DFT results

## LaIrP [I41md], (110) surface, 5.8 Å film
PET-OMat-S (machine-learned potential) results
surface energy: 1.0 J/m2

## Ag2InN2I [I-4m2], (100) surface, 6.4 Å film
DFT (PBEsol) results
surface energy: 0.6 J/m2

## Sc3InAlN5(0 1 0) [Imm2, No. 44], 9.0 Å thick
DFT (PBE) results
surface energy: 0.9 J/m2

## CdZnO2 [R3m], (11-20) surface, 3.4 Å film
r2SCAN meta-GGA results
surface energy: 0.7 J/m2

## Ag2GeS3(0 1 0) [Cmc21, No. 36], 6.9 Å thick
DFT (PBEsol) results
surface energy: 0.2 J/m2

## Cd2ZnSTe2(0 1 0) [Imm2, No. 44], 6.5 Å thick
DFT-LDA results
surface energy: 0.4 J/m2

## InAl2NP2(11-20) [P3m1, No. 156], 7.5 Å thick
DFT-LDA results
remark: doubtful: it includes the strain energy of another functional's geometry
surface energy: 0.5 J/m2

## Ta2O5 (ditantalum pentoxide) [Pmmn, No. 59], (0 1 0) slab, 13.1 Å thick
DFT (PBE) results
surface energy: 0.6 J/m2